| crystal | functional | remark | Ec − EF at the interface [eV] | EF − Ev at the interface [eV] |
|---|---|---|---|---|
| monolayer HfS2 on TaSe2 | r²SCAN+rVV10 with HSE06 band edges | this method failed a lab check: a barrier's change between two contacts, against spectra | 0.727 | 1.327 |